DFT results

Crystal & Space group & Case & Theory & Remark & Result \\
\hline
clean C54-TiSi2(001) & - & surface Ti atom (bonded to H and 7 Si, and to C and Al of the adsorbate; 0.1 Å above the adsorbate-free surface's top heavy atom) beside intact adsorbed AlMe2Cl, adsorbate coverage of 0.64 per nm² & r²SCAN ΔSCF on r²SCAN+rVV10 geometries & its lab check passed, but had no case like this; the thin slab distorts; the surface is metastable, as it has a lower form; at best metastable, as a reacted form is lower & binding energy offset of the titanium 2p3/2 photoemission peak from the substrate's own peak 0.72 eV; initial-state term of ΔEB(Ti 2p3/2) relative to the substrate line 1.10 eV; core-hole screening contribution to the Ti 2p3/2 BE shift relative to the substrate signal -0.38 eV \\
clean (-111) face of HfO2 in the monoclinic phase & - & B atom (in B2H6; bonded to 4 H, and to Hf of the surface) of reacted B2H6 (rearranged), adsorbate coverage of 0.76 per nm² & r²SCAN+rVV10 & other products may be lower & length of the shortest boron–hydrogen bond 1.19 angstrom; longest B–H bond length 1.28 angstrom; bond length between adsorbate B and surface Hf 2.67 angstrom; z − z(top heavy atom of the adsorbate-free surface) 1.3 angstrom \\
pristine Rh(111) & - & Cl atom (in AlCl2; bonded to Al) of the adsorbed product of the step AlCl3 → AlCl2* + Cl*, adsorbate coverage of 1.01 per nm² & RPBE ΔSCF on r²SCAN+rVV10 geometries & its lab check passed, but had no case like this; the product may have lower forms & BE(Cl 2p3/2) relative to the Fermi edge with single-line experimental calibration 198.38 eV \\
O in place of one Ru atom 2.1 Å below the Ru(0001) surface & - & O relaxes off the site & RPBE on rescaled rev-vdW-DF2 geometries & the same calculation in rev-vdW-DF2 missed its lab check on pure metals & ΔE for host + H2O(g) → host with O replacing one Ru + H2(g) + Ru(s) 3.95 eV; segregation energy relative to the equivalent site 4.2 Å below the surface (negative if this site is favored) -0.11 eV \\
α-AlF3(11-20) & - & reaction Al(CH3)2* + F* → Al vacancy + AlF(CH3)2(g) at a top Al atom (originally bonded to 5 F), 1.39 nm² cell & RPBE//r²SCAN+rVV10 & not checked against measurements; a state may be metastable & ΔE_des of the etch product 0.75 eV \\
sapphire (Al2O3) & - & Al-site Si neighboring the H interstitial, lowest-energy configuration for each charge state & HSE06 & the pair may not be bound; not checked against measurements & (0/2+) charge transition level above the VBM 5.05 eV; ∂(ε(+2/0) − E_VBM)/∂P 16 meV/GPa; d[EC − ε(+2/0)]/dP 36 meV/GPa \\
[MoOF(OH)4]2- in aqueous media & - & octahedrally coordinated, doublet spin state & B3LYP-D4/C-PCM with 12 explicit outer waters & - & average bond distance r(Mo–F) 2.202 angstrom; ⟨r(Mo–O_oxo)⟩ 1.705 angstrom; average molybdenum–hydroxide bond distance 2.022 angstrom; number of H-bonds donated by the solute to the outer waters 3; H-bond count with outer waters (solute as acceptor) 9 \\
diffusion of the Al vacancy along the coincidence interface of Al3Sc(111) with Si-terminated 3C-SiC(111) & - & near-coincidence 4:13 cell, rotated through 13.9°, SiC layer under 4.1% and 4.1% in-plane strain & RPBE & the same calculation in r2SCAN missed its lab check; an idealized interface & migration barrier along [10-1] 1.20 eV; migration barrier along [-12-1] 1.20 eV; minimum migration barrier over directions, relative to the bulk value 0.29 eV; migration barrier in the easiest direction minus the bulk's, plus the segregation energy -0.28 eV \\
a-InGaZnO4 (low density, 5.53 g/cc) & - & O atom (bonded to 2 Ga and 1 Zn at 1.87 to 1.94 Å), non-defective cell, melt-quench realization 4 & HSE06 on r²SCAN geometries & such values missed their lab check; a learned potential made the glass & ¹⁷O quadrupolar coupling constant C_Q 5.54 MHz \\
B2 RuAl & No. 221 & Al-site Ir & GGA-PBEsol & not checked against measurements & hydrostatic strain-induced shift in formation energy at ΔV/V = -1.5% 53 meV; hydrostatic strain-induced shift in formation energy at ΔV/V = +1.5% -46 meV; formation energy shift under -2% in-plane biaxial strain on (001) 60 meV; formation energy shift under +2% in-plane biaxial strain on (001) -72 meV; formation energy relative to the unstrained crystal at -1% strain under [100] uniaxial stress 11 meV; formation energy relative to the unstrained crystal at +1% strain under [100] uniaxial stress -13 meV \\
a-In–Ga–Zn–O with cation ratio In:Ga:Zn = 10:1:1 & - & O atom (bonded to 4 In; 3.70 Å from the defect) at interstitial H (charge -1; as a hydroxyl; nearest metals In at 2.4 Å, In at 2.5 Å, In at 2.6 Å, In at 2.7 Å and In at 2.9 Å) & r²SCAN & such values missed their lab check; a learned potential made the glass; the structure isn't a minimum in HSE06; it may ionize in a larger cell; metals trap two of the electrons, and in HSE06 such forms are almost never as stable as charge +1; includes a lasting rearrangement of the glass & ¹⁷O quadrupolar coupling constant C_Q 2.45 MHz; EFG asymmetry parameter η 0.68 \\
CHOH* → CH* + OH* on Pt(111) & - & - & optB88-vdW//rev-vdW-DF2 & the same calculation in rev-vdW-DF2 missed its lab check & Ea from the adsorbed reactant 1.11 eV \\
In2O3 (amorphous) & - & In atom (bonded to 4 O at 2.05 to 2.12 Å), non-defective cell, melt-quench realization 1 & LAK on r²SCAN geometries & such values missed their lab check, which had only other elements; a learned potential made the glass & nuclear quadrupole interaction constant C_Q(¹¹⁵In) 185 MHz \\
trigonal LiNbO3 & - & Ta interstitial & DD-RSH-CAM & a lower state may be missing; spin-orbit coupling matters here, and is left out; less sure for a partly filled d or f shell; the guest may have taken a host atom's site; this method missed its lab check & (3+/4+) charge transition level above the VBM 5.14 eV; (3+/4+) charge transition level below the CBM 1.15 eV \\
gaseous IrCl2⁻ & - & triplet, anion of: iridium dichloride & ωB97X-D3(BJ) & - & ZPE 0.053 eV \\
amorphous SiO2 with 4.1×10¹⁴ OH/cm² & - & reaction O-H* + MoF6 → O-MoF5* + HF at a full inhibitor layer of acetic acid (bound by AcOH + OH* → C2H3O2* + H2O; 3.4 per nm²), 10 Pa gas pressure, 1.45 nm² cell & transition-state theory on rev-vdW-DF2//r²SCAN+rVV10 & not checked against measurements; one patch of a glass that a learned potential made; the slab has a lower form; with estimated vibrations & log10[k(400 °C)/s⁻¹] for the adsorbed precursor state reacting -2.3 \\
bare Ir(111) & - & surface Ir atom (bonded to 9 Ir, and to N of the adsorbate; 0.2 Å above the adsorbate-free surface's top heavy atom) beside intact adsorbed N2, coverage 0.98 per nm² & r²SCAN ΔSCF on r²SCAN+rVV10 geometries & - & BE(Ir 4f7/2) relative to the Fermi edge with single-line experimental calibration 60.94 eV; binding energy offset of the iridium 4f7/2 photoemission peak from the substrate's own peak 0.13 eV; initial-state term of ΔEB(Ir 4f7/2) relative to the substrate line -0.05 eV; core-hole screening contribution to the Ir 4f7/2 BE shift relative to the substrate signal 0.18 eV \\
4H-SiC & - & C-site Br, 4H, hexagonal carbon site, +3 charge state, electron-phonon scattering neglected, isotropic average & r²SCAN + T-matrix and Boltzmann transport & this method missed its lab check on dopants that give free carriers; the defect's scattering is probably a little low & lattice thermal conductivity κL (300 K, 1e17 defects/cm³) 426 W m⁻¹ K⁻¹; lattice thermal conductivity at room temperature for a defect concentration of 1 × 10¹⁸ cm⁻³ 403 W m⁻¹ K⁻¹; phononic thermal conductivity at room temperature with 1 × 10¹⁹ defects per cubic centimetre 314 W m⁻¹ K⁻¹; lattice contribution to the thermal conductivity at room temperature with 1 × 10²⁰ defects per cm³ 166 W m⁻¹ K⁻¹ \\
wurtzite AlN with 12.5% Mg and 12.5% Ti on the cation sublattice & - & zero external stress, random alloy modelled by one Al36Mg6Ti6N48 SQS & r²SCAN+rVV10 & - & longitudinal wave velocity along the c axis at constant electric displacement 9.71 km s⁻¹ \\
amorphous oxide of In and Zn in the atomic ratio 1:1 & - & O atom (neighbours Zn at 1.94 Å (which has 4 O), Zn at 1.96 Å (4 O), Zn at 2.04 Å (4 O), Zn at 2.05 Å (4 O); H at 2.23 Å; 2.23 Å from the defect) at interstitial H (charge 0; as H on metal; nearest metals Zn at 1.7 Å, In at 2.1 Å, Zn at 2.4 Å, Zn at 2.9 Å and In at 3.0 Å) & HSE06 on r²SCAN geometries & a learned potential made the glass; the structure isn't a minimum in HSE06; this form is never the stable one in HSE06 & s-like net spin within the atom's PAW radius 0.007 electrons; p-electron spin moment of the atom within its PAW sphere 0.124 electrons \\
gas-phase reaction GaMe2(NMe2) → GaMe(NMe2) + Me & - & - & PBE0-D3(BJ) & not checked against measurements & bond dissociation enthalpy at 298 K 312.2 kJ/mol; reaction entropy ΔSr (298 K, 1 bar) 160 J/(mol K) \\
free-standing (112) slab of tetragonal (P42/nmc) ZrO2 with 5 cation layers & - & Miller indices referred to a 3.6 × 3.6 × 5.2 Å cell, clean surface, symmetry-constrained & r²SCAN+rVV10 & not checked against measurements; keeps its phase only while its symmetry is held & mean bond length in cation plane 1 from each surface, averaged over both sides 2.081 angstrom; mean bond length in cation plane 2 from each surface, averaged over both sides 2.154 angstrom; mean bond length in cation plane 3 from each surface, averaged over both sides 2.182 angstrom \\
a-In–Ga–Zn–O with cation ratio In:Ga:Zn = 1:3:2 & - & O atom (bonded to 2 Ga and 1 Zn; 2.59 Å from the defect) at an O vacancy (charge +2; the missing O was bonded to 3 Ga; nearest metals Ga at 1.7 Å, Ga at 1.9 Å, Zn at 3.1 Å, Zn at 3.3 Å and Ga at 3.4 Å) & r²SCAN & such values missed their lab check; a learned potential made the glass; includes a lasting rearrangement of the glass & ¹⁷O quadrupolar coupling constant C_Q 5.74 MHz; EFG asymmetry parameter η 0.49 \\
NiAl & No. 221 & Ni-site Ta & GGA-PBEsol & not checked against measurements & E_f − E_f,min for Ta sites, Ni-rich limit bounded by zero native defect formation energy 2.62 eV; E_f − E_f,min for Ta sites, Al-rich limit bounded by zero native defect formation energy 0.63 eV; formation energy relative to the most stable Ta site, at the midpoint of the chemical potential range 1.63 eV \\
pristine W(110) & - & reacted NF3 (split into N (on W) and 3 × F (on W)), adsorbate coverage of 0.88 per nm² & r²SCAN on r²SCAN+rVV10 geometries & other products may be lower & work function Φ of the adsorbate/substrate system 5.02 eV \\
ZrO2 in the monoclinic P21/c phase with cation-site fractions of 12.5% Y and 6.25% Si and a compensating O-site vacancy fraction of 3.12% & - & zero external stress, random alloy modelled by one Zr26Y4Si2O62 SQS & r²SCAN+rVV10 & not checked against measurements; the monoclinic phase is strongly distorted & shortest cell edge in the pseudocubic setting 5.166 angstrom; pseudocubic lattice parameter bpc, with apc ≤ bpc ≤ cpc 5.191 angstrom; largest pseudocubic lattice parameter 5.379 angstrom \\
CH2CHO(ads) on Mo(110) & - & - & optB88-vdW//rev-vdW-DF2 & the same calculation in rev-vdW-DF2 missed its lab check & formation energy referenced to gas-phase CH4, H2O and H2 0.60 eV \\
(NH2 + H)/AlN(10-10) at full coverage (one NH2 atop each surface Al, one H atop each surface N) & - & band of the twist of NH2 bonded to Al and Hf (mixed with the bend of NH bonded to three Al; wag of NH2 bonded to Al and Hf; one mode per cell) at the reacting site after the step N-H* + HfCl4 → N-HfCl3* + HCl, 0.9 nm² per periodic cell & r²SCAN+rVV10 & noisy force constants; the product may have lower forms & harmonic frequency 859 1/cm \\
surface reaction CH3CN(ads) + O(ads) → CH2CN(ads) + OH(ads) on Co(0001) & - & - & optB88-vdW//rev-vdW-DF2 & the same calculation in rev-vdW-DF2 missed its lab check & ETS − EIS, with the reactants adsorbed separately as the initial state 1.37 eV \\
Pnma Rh2Si(010) with one adsorbed Cl atom per cell & - & A = 80 Å² per surface cell & r²SCAN + Boltzmann transport & this method missed its lab check on pure metals; a wider cell would probably scatter more & 1 - p (0 for a specular surface) 0.667; (ρ_film − ρ0)·t/2 for a thick film with two identical surfaces, averaged over current directions 15.67 μΩ cm nm; surface-scattering contribution to the resistivity–thickness product per surface, thick-film limit, current along [100] 20.98 μΩ cm nm; surface-scattering contribution to the resistivity–thickness product per surface, thick-film limit, current along [001] 10.35 μΩ cm nm; diffuse scattering cross section per defect 18.1 Å²; defect contribution to resistivity times film thickness, relative to the clean surface and normalized to 1 defect/nm² 4.25 μΩ cm nm \\
HfZrO4 & No. 7 & O-site F neighboring the H interstitial, polar orthorhombic phase, Hf and Zr in alternate (001) planes, charge +1, spin 1/2, on the O site with 1 Hf and 2 Zr at a mean 2.11 Å, about C1 symmetry, nucleus: F with 2 Zr at 2.20 to 2.30 Å, 1 Hf at 2.25 Å and 1 O at 2.46 Å, part of the defect, 2.2 Å from the atom with the most spin & HSE06 & this charge is never the stable one; in a test radical the isotropic part was over 25% off the all-electron value & ¹⁹F principal hyperfine coupling constant (smallest in magnitude) -10.9 MHz; middle-magnitude ¹⁹F HFC tensor principal component 11.5 MHz; ¹⁹F hyperfine A-tensor eigenvalue with the largest absolute value -11.8 MHz; core-electron contribution A1c to the ¹⁹F Fermi contact term -1.50 MHz \\
gas-phase proton-transfer reaction IrH(CO)4 + N2H4 → Ir(NH2NH)(CO)4 + H2 & - & - & ωB97X-D3(BJ) & - & length of the new H-H bond in the second product 0.76 angstrom; order of the new H–H bond in the second reaction product from Mayer analysis 1.00 \\